Relaxed structures from a DFT study of interstitial Na at the perfect basal screw dislocation in ZnO (P63mc)

They can include metastable forms and reference structures, such as a clean host or a free molecule. Learned potentials proposed many of the starting structures, and made any amorphous part.

The defect in the dipole's cell (NaO288Zn288, charge -1), relaxed in r2SCAN:
577
Lattice="16.8602 -15.5683 1.6174 16.7856 15.5684 -1.618 0 0 12.941" pbc="T T T"
O 23.574 7.453 -0.729
Zn 10.503 8.037 -0.612
Zn 21.723 8.111 -0.514
O 21.72 10.084 -0.485
O 21.724 4.854 -0.443
Zn 12.368 5.474 -0.39
O 12.373 7.444 -0.447
O 17.975 7.48 -0.405
Zn 16.105 8.099 -0.38
O 16.111 10.072 -0.369
Zn 12.378 10.664 -0.44
Zn 17.974 10.707 -0.38
Zn 21.755 2.877 -0.296
O 16.111 4.873 -0.314
Zn 17.971 5.51 -0.328
O 17.978 12.68 -0.293
Zn 16.108 13.296 -0.268
O 12.338 2.268 -0.189
O 17.963 2.275 -0.174
Zn 16.095 2.904 -0.145
O 16.135 -0.316 0.117
O 21.84 -0.297 0.111
Zn 17.992 0.314 0.105
Zn 12.372 0.309 0.19
O 3.935 2.296 0.218
Zn 30.123 2.908 0.195
O 17.994 -2.899 0.309
Zn 16.121 -2.29 0.294
O 12.379 -2.918 0.377
Zn 21.784 -2.298 0.403
O 10.53 -0.306 0.408
O 26.381 2.225 0.39
Zn 7.711 2.865 0.468
Zn 10.525 -2.269 0.572
Zn 23.696 0.24 0.594
O 7.711 4.842 0.607
Zn 26.377 5.472 0.582
O 10.52 -5.508 0.658
Zn 23.622 -4.93 0.728
O 23.6 -2.96 0.761
Zn 6.793 -4.846 0.94
Zn 24.566 2.851 0.932
O 24.528 4.821 0.926
Zn 24.517 8.103 0.884
O 27.386 -5.562 1.021
O 6.787 -2.871 0.998
Zn 9.551 5.451 1.028
O 9.553 7.429 1.008
Zn 27.396 -2.309 1.141
O 20.777 7.475 1.094
Zn 20.778 10.713 1.131
Zn 4.928 -2.26 1.22
O 13.308 4.861 1.228
Zn 20.779 5.502 1.166
O 15.173 7.468 1.237
Zn 13.302 8.079 1.171
Zn 18.913 8.108 1.211
O 13.315 10.05 1.18
O 18.915 10.081 1.233
O 29.261 -2.936 1.294
Zn 6.78 0.36 1.287
O 9.485 2.243 1.256
O 20.769 2.265 1.322
O 18.915 4.879 1.286
Zn 15.169 5.496 1.302
Zn 15.174 10.692 1.25
O 15.183 12.663 1.349
Zn 18.909 13.308 1.326
O 27.488 -0.355 1.413
O 4.939 -0.288 1.437
Zn 13.286 2.895 1.429
Zn 18.908 2.91 1.436
O 32.986 -0.3 1.522
Zn 1.202 0.334 1.509
Zn 29.307 0.315 1.505
O 15.153 2.273 1.467
O 18.962 -0.31 1.714
Zn 15.181 0.306 1.726
Zn 20.817 0.318 1.71
O 15.206 -13.277 1.761
Zn 18.938 -12.642 1.762
O 13.325 -0.319 1.806
O 29.206 2.278 1.829
Zn 4.879 2.925 1.838
O 18.945 -10.67 1.926
Zn 15.201 -10.066 1.924
O 15.187 -2.91 1.911
Zn 18.941 -2.288 1.919
O 13.335 -10.691 2.006
Zn 20.812 -10.052 2.017
O 15.195 -8.091 2
Zn 18.944 -7.461 2.013
O 18.948 -5.483 2.006
Zn 15.191 -4.885 2
O 20.814 -2.881 2.032
Zn 13.318 -2.289 1.989
Zn 9.54 0.33 2.014
Zn 27.347 2.887 1.991
O 20.81 -8.078 2.127
Zn 13.324 -7.483 2.073
O 13.327 -5.508 2.089
Zn 20.817 -4.869 2.104
O 6.708 2.257 2.062
O 9.579 -8.119 2.246
O 9.568 -2.89 2.191
O 24.724 -0.38 2.18
O 27.328 4.856 2.2
Zn 6.761 5.478 2.231
Zn 24.563 -7.507 2.336
O 24.574 -5.527 2.347
Zn 9.584 -4.863 2.27
Zn 24.607 -2.346 2.341
Zn 23.576 5.504 2.521
O 23.572 7.475 2.498
O 7.73 -5.491 2.554
Zn 26.439 -4.919 2.625
Zn 7.74 -2.243 2.622
O 23.529 2.221 2.608
O 10.509 4.844 2.644
Zn 10.495 8.066 2.622
Zn 21.717 8.118 2.707
O 21.72 10.09 2.746
O 3.989 -2.883 2.834
O 26.439 -2.948 2.753
O 21.718 4.884 2.795
Zn 12.363 5.483 2.844
O 12.363 7.456 2.788
O 17.973 7.484 2.826
Zn 12.37 10.672 2.794
Zn 17.974 10.709 2.849
Zn 30.173 -2.288 2.915
O 7.787 -0.273 2.863
Zn 10.48 2.883 2.877
Zn 21.701 2.92 2.934
O 16.107 4.874 2.92
Zn 17.966 5.514 2.893
Zn 16.102 8.102 2.854
O 16.112 10.074 2.868
O 17.976 12.681 2.94
Zn 26.445 0.289 2.985
O 12.337 2.267 3.042
O 17.957 2.276 3.049
Zn 16.107 13.297 2.969
O 2.137 -0.29 3.126
O 30.213 -0.321 3.128
Zn 3.998 0.348 3.063
Zn 32.063 0.324 3.149
Zn 16.087 2.905 3.081
O 16.126 -0.317 3.344
Zn 17.979 0.312 3.308
O 18.007 -13.269 3.382
Zn 16.141 -12.651 3.379
O 21.744 -0.298 3.41
Zn 12.368 0.307 3.413
Zn 30.134 2.909 3.449
O 16.142 -10.679 3.543
Zn 18.008 -10.052 3.544
O 17.999 -2.897 3.537
Zn 16.122 -2.291 3.526
Zn 23.568 0.375 3.461
O 3.936 2.297 3.454
O 21.752 -10.671 3.634
Zn 12.402 -10.074 3.627
O 18.005 -8.076 3.633
Zn 16.132 -7.472 3.617
O 16.136 -5.496 3.619
Zn 18.002 -4.877 3.621
O 12.379 -2.915 3.606
Zn 21.763 -2.299 3.648
O 10.528 -0.307 3.639
O 26.344 2.235 3.598
O 12.385 -8.099 3.694
Zn 21.758 -7.463 3.74
O 21.756 -5.478 3.73
Zn 12.387 -4.886 3.704
Zn 7.713 2.867 3.704
Zn 10.525 -2.27 3.805
O 7.713 4.843 3.842
Zn 26.397 5.513 3.812
Zn 10.524 -7.471 3.856
O 10.522 -5.496 3.89
O 23.61 -8.11 3.957
Zn 23.626 -4.884 3.955
O 23.606 -2.9 3.965
Zn 24.579 2.966 4.122
O 24.535 4.913 4.148
Zn 24.513 8.108 4.119
Zn 6.795 -4.847 4.172
O 6.789 -2.871 4.232
O 9.547 7.441 4.237
O 27.369 -5.528 4.251
Zn 9.551 5.463 4.26
O 20.769 7.512 4.324
Zn 27.377 -2.29 4.37
Zn 20.756 5.549 4.385
Zn 13.297 8.087 4.405
Zn 18.9 8.124 4.443
O 13.308 10.059 4.413
Zn 20.779 10.713 4.365
O 29.234 -2.925 4.526
Zn 4.929 -2.261 4.454
Zn 6.783 0.36 4.522
O 9.486 2.242 4.493
O 13.304 4.865 4.461
O 18.902 4.897 4.518
Zn 15.163 5.502 4.533
O 15.168 7.474 4.47
O 18.912 10.094 4.468
Zn 15.169 10.697 4.483
O 27.408 -0.328 4.595
O 20.733 2.295 4.569
O 15.169 12.669 4.581
Zn 18.911 13.307 4.559
O 4.942 -0.289 4.672
Zn 1.202 0.334 4.748
Zn 29.247 0.311 4.728
O 15.145 2.277 4.696
Zn 13.277 2.9 4.661
Zn 18.858 2.934 4.666
O 32.987 -0.3 4.768
Zn 15.158 0.309 4.944
Zn 20.695 0.358 4.938
O 15.213 -13.276 5.002
Zn 18.94 -12.64 5
O 13.308 -0.32 5.035
O 18.897 -0.316 4.962
O 15.181 -2.914 5.138
O 29.172 2.278 5.059
Zn 4.881 2.928 5.073
O 13.34 -10.69 5.249
O 18.947 -10.667 5.162
Zn 15.206 -10.065 5.162
O 15.194 -8.091 5.235
Zn 18.945 -7.458 5.248
O 18.952 -5.478 5.241
Zn 15.189 -4.887 5.233
Zn 13.314 -2.288 5.221
Zn 18.922 -2.298 5.162
O 24.687 -0.302 5.201
Zn 9.544 0.329 5.249
Zn 27.315 2.888 5.218
Zn 20.814 -10.045 5.252
Zn 13.323 -7.481 5.313
O 13.324 -5.506 5.325
Zn 20.817 -4.855 5.347
O 20.811 -2.857 5.292
O 6.708 2.256 5.296
O 20.812 -8.07 5.36
O 9.57 -2.887 5.426
O 27.319 4.854 5.432
O 9.586 -8.087 5.48
Zn 9.585 -4.862 5.506
Zn 6.763 5.483 5.463
Zn 24.56 -7.482 5.57
O 24.564 -5.499 5.577
Zn 24.577 -2.273 5.568
O 23.569 7.491 5.737
O 7.729 -5.484 5.789
O 23.481 2.486 5.774
Zn 23.57 5.517 5.768
Zn 10.493 8.071 5.849
Zn 26.425 -4.881 5.86
Zn 7.741 -2.244 5.857
O 10.509 4.846 5.875
Zn 21.712 8.124 5.947
O 26.403 -2.902 5.982
Zn 23.315 0.619 6.035
O 21.685 4.973 6.031
O 12.36 7.459 6.023
O 21.718 10.098 5.983
Zn 12.363 10.682 6.028
O 3.99 -2.881 6.068
Zn 30.159 -2.281 6.146
O 7.789 -0.273 6.098
Zn 10.482 2.885 6.111
Zn 12.364 5.486 6.08
Zn 17.955 5.532 6.129
O 17.968 7.499 6.062
Zn 16.095 8.109 6.088
O 16.109 10.08 6.099
Zn 17.971 10.715 6.084
Zn 26.388 0.305 6.193
Zn 21.595 3.039 6.176
O 16.099 4.882 6.153
O 17.974 12.686 6.173
Zn 16.105 13.3 6.197
O 30.176 -0.313 6.348
Zn 4.002 0.348 6.297
O 12.339 2.268 6.279
O 17.933 2.289 6.287
Zn 16.059 2.916 6.318
O 2.142 -0.291 6.36
Zn 32.033 0.321 6.379
Zn 17.897 0.328 6.535
O 18.008 -13.268 6.619
Zn 16.143 -12.651 6.623
O 16.067 -0.324 6.574
O 21.758 -0.239 6.718
Zn 12.372 0.307 6.654
O 3.938 2.297 6.688
Zn 30.113 2.901 6.68
O 16.143 -10.678 6.782
Zn 18.008 -10.051 6.78
O 12.382 -2.912 6.843
O 17.975 -2.915 6.767
Zn 16.104 -2.295 6.76
O 26.292 2.236 6.818
O 21.754 -10.669 6.867
Zn 12.396 -10.076 6.865
O 12.382 -8.101 6.931
O 18.003 -8.075 6.866
Zn 16.127 -7.477 6.855
O 16.126 -5.501 6.855
Zn 12.388 -4.884 6.942
Zn 17.992 -4.891 6.856
Zn 21.765 -2.29 6.908
O 10.53 -0.307 6.877
Zn 7.713 2.865 6.937
Zn 21.761 -7.457 6.973
O 21.764 -5.472 6.963
Zn 10.525 -2.27 7.041
Zn 26.383 5.505 7.048
Zn 10.524 -7.462 7.101
O 10.522 -5.489 7.13
O 7.713 4.842 7.074
O 23.613 -8.105 7.187
Zn 23.629 -4.854 7.191
O 23.618 -2.858 7.204
Zn 6.795 -4.846 7.409
Zn 24.542 2.954 7.411
O 24.522 4.909 7.394
Zn 24.51 8.109 7.36
O 27.364 -5.521 7.468
O 6.79 -2.869 7.469
Zn 9.55 5.462 7.491
O 9.545 7.441 7.465
Zn 27.355 -2.279 7.615
O 20.763 7.534 7.572
Zn 13.298 8.088 7.639
O 13.31 10.06 7.639
Zn 20.777 10.713 7.603
Zn 4.929 -2.262 7.689
O 9.487 2.242 7.727
O 13.308 4.862 7.694
Zn 20.74 5.576 7.656
O 15.17 7.475 7.707
Zn 18.89 8.133 7.684
O 18.907 10.102 7.704
Zn 15.17 10.698 7.718
O 29.219 -2.914 7.757
O 27.351 -0.312 7.8
Zn 6.785 0.358 7.757
O 20.693 2.317 7.792
O 18.888 4.916 7.755
Zn 15.166 5.504 7.776
O 15.175 12.67 7.812
Zn 18.909 13.307 7.794
O 4.943 -0.29 7.908
O 15.151 2.276 7.945
Zn 13.281 2.897 7.9
Zn 18.818 2.961 7.91
O 32.984 -0.298 7.987
Zn 1.199 0.333 7.977
Zn 29.205 0.303 7.956
O 15.196 -13.277 8.235
Zn 18.942 -12.639 8.237
O 18.778 -0.346 8.173
Zn 15.162 0.308 8.206
Zn 20.513 0.398 8.204
O 13.309 -0.318 8.28
O 29.149 2.272 8.289
Zn 4.881 2.925 8.308
O 18.948 -10.666 8.398
Zn 15.197 -10.069 8.399
O 15.179 -2.914 8.383
Zn 18.902 -2.32 8.391
Zn 27.285 2.866 8.449
O 13.332 -10.697 8.484
Zn 20.814 -10.046 8.485
O 15.19 -8.094 8.473
Zn 18.941 -7.465 8.485
O 18.94 -5.485 8.479
Zn 15.186 -4.888 8.472
O 20.784 -2.891 8.503
Zn 13.311 -2.287 8.462
Zn 9.545 0.328 8.485
Zn 23.066 0.44 8.508
O 6.71 2.256 8.53
O 20.811 -8.07 8.59
Zn 13.32 -7.483 8.552
O 13.322 -5.509 8.563
Zn 20.809 -4.879 8.581
O 9.581 -8.093 8.715
Zn 9.584 -4.861 8.746
O 9.571 -2.886 8.664
O 27.306 4.838 8.662
Zn 6.763 5.476 8.695
Zn 24.557 -7.478 8.802
O 24.561 -5.493 8.81
Zn 24.597 -2.324 8.863
O 24.679 -0.397 8.897
O 7.729 -5.483 9.028
O 23.458 2.309 8.988
Zn 23.565 5.514 9.014
O 23.566 7.485 8.978
Zn 26.436 -4.911 9.101
Zn 7.741 -2.243 9.094
O 10.509 4.846 9.108
Zn 10.502 8.042 9.082
O 26.438 -2.945 9.234
Zn 21.712 8.126 9.196
O 21.717 10.099 9.223
O 3.989 -2.88 9.304
O 7.79 -0.273 9.335
Zn 10.482 2.885 9.345
O 21.692 4.932 9.26
Zn 12.368 5.476 9.314
O 12.371 7.447 9.256
O 17.971 7.495 9.304
Zn 16.097 8.107 9.326
O 16.108 10.079 9.335
Zn 12.373 10.674 9.263
Zn 17.971 10.714 9.326
Zn 30.164 -2.283 9.373
Zn 21.632 2.987 9.411
O 16.106 4.876 9.392
Zn 17.961 5.529 9.388
O 17.975 12.686 9.41
Zn 16.104 13.298 9.432
O 30.188 -0.312 9.55
Zn 3.999 0.346 9.532
Zn 26.392 0.287 9.488
O 12.338 2.268 9.517
O 17.952 2.277 9.541
O 2.138 -0.29 9.592
Zn 32.042 0.323 9.601
Zn 16.079 2.908 9.566
O 21.657 -0.282 9.731
Zn 16.138 -12.653 9.85
O 16.089 -0.321 9.831
Zn 17.931 0.316 9.837
O 18.003 -13.269 9.851
Zn 12.372 0.308 9.896
O 3.937 2.296 9.923
Zn 30.109 2.904 9.898
O 16.14 -10.681 10.016
Zn 18.006 -10.054 10.016
O 17.979 -2.906 10.021
Zn 16.106 -2.294 10.002
O 21.753 -10.672 10.101
Zn 12.38 -10.083 10.099
O 18.002 -8.079 10.104
Zn 16.128 -7.476 10.09
O 16.127 -5.5 10.092
Zn 17.993 -4.885 10.098
O 12.38 -2.915 10.082
Zn 21.748 -2.28 10.106
O 10.53 -0.306 10.115
O 26.298 2.237 10.073
O 12.376 -8.107 10.167
Zn 21.757 -7.47 10.21
O 21.755 -5.488 10.199
Zn 12.384 -4.887 10.179
Zn 7.713 2.864 10.173
Zn 10.516 -7.475 10.342
Zn 10.525 -2.27 10.279
O 7.712 4.841 10.31
Zn 26.362 5.469 10.282
O 23.612 -8.113 10.417
O 10.52 -5.5 10.368
Zn 23.618 -4.879 10.437
O 23.589 -2.893 10.483
Zn 6.794 -4.846 10.647
Zn 24.505 2.87 10.645
O 24.504 4.834 10.621
Zn 24.511 8.102 10.599
O 27.385 -5.556 10.699
O 6.789 -2.87 10.705
Zn 9.552 5.452 10.729
O 9.554 7.431 10.706
O 20.773 7.496 10.811
Zn 20.777 10.714 10.843
Zn 4.928 -2.263 10.925
Zn 27.385 -2.291 10.855
Na 23.555 0.255 10.907
O 13.309 4.859 10.931
Zn 20.77 5.53 10.906
O 15.174 7.469 10.943
Zn 13.302 8.079 10.875
Zn 18.906 8.119 10.923
O 13.314 10.05 10.878
O 18.912 10.09 10.941
O 29.253 -2.925 10.992
O 27.45 -0.328 11.034
Zn 6.782 0.358 10.993
O 9.486 2.243 10.961
O 20.761 2.274 11.033
O 18.911 4.885 10.993
Zn 15.169 5.498 11.013
Zn 15.172 10.695 10.956
Zn 18.908 13.307 11.031
O 4.941 -0.29 11.143
Zn 13.284 2.894 11.137
O 15.184 12.666 11.052
O 32.981 -0.298 11.217
Zn 1.198 0.331 11.211
Zn 29.278 0.316 11.183
O 15.152 2.274 11.183
Zn 18.896 2.919 11.155
O 18.935 -0.311 11.422
Zn 20.772 0.331 11.44
O 15.193 -13.276 11.465
Zn 18.939 -12.644 11.469
O 13.316 -0.319 11.519
Zn 15.169 0.309 11.453
O 29.173 2.279 11.524
Zn 4.88 2.923 11.543
O 18.945 -10.672 11.632
Zn 15.195 -10.069 11.631
O 15.181 -2.912 11.624
Zn 18.927 -2.291 11.629
O 13.329 -10.695 11.713
Zn 20.812 -10.056 11.72
O 15.191 -8.094 11.708
Zn 18.943 -7.462 11.72
O 18.946 -5.484 11.714
Zn 15.187 -4.887 11.709
O 20.804 -2.875 11.738
Zn 13.313 -2.289 11.699
Zn 9.543 0.33 11.721
Zn 27.302 2.868 11.682
O 20.808 -8.082 11.825
Zn 13.319 -7.486 11.783
O 13.323 -5.511 11.797
Zn 20.813 -4.865 11.814
O 6.709 2.256 11.766
O 9.569 -2.89 11.9
O 27.309 4.841 11.897
Zn 6.762 5.472 11.933
O 9.573 -8.122 11.951
Zn 24.562 -7.505 12.035
O 24.575 -5.523 12.042
Zn 9.582 -4.864 11.982
Zn 24.654 -2.408 12.106
O 7.728 -5.491 12.265
Zn 26.458 -4.965 12.334
Zn 7.74 -2.243 12.329
O 24.902 -0.523 12.281
O 23.564 2.159 12.308
O 10.509 4.844 12.347
Zn 23.582 5.478 12.251
O 26.504 -3.013 12.465
O 3.988 -2.881 12.541
Zn 30.172 -2.287 12.615
O 7.789 -0.272 12.57
Zn 10.482 2.882 12.582
Zn 26.561 0.273 12.743
O 2.136 -0.29 12.828
O 30.203 -0.316 12.805
Zn 3.997 0.347 12.767
Zn 32.058 0.323 12.843
O 18.003 -13.271 13.086
Zn 16.137 -12.653 13.08
O 16.14 -10.681 13.247
Zn 18.006 -10.054 13.249
O 21.751 -10.673 13.339
Zn 12.382 -10.084 13.331
O 18.004 -8.079 13.338
Zn 16.131 -7.473 13.323
O 16.134 -5.497 13.326
Zn 18 -4.877 13.33
O 12.379 -8.107 13.401
Zn 21.754 -7.482 13.444
O 21.749 -5.502 13.429
Zn 12.383 -4.89 13.413
Zn 10.515 -7.485 13.568
O 23.613 -8.115 13.657
